- Ca5 Ga6 Mg1 (Immm, orthorhombic): r2SCAN elastic stiffness constant C44 41.6 GPa, elastic stiffness constant C55 10.6 GPa, elastic stiffness constant C66 30.1 GPa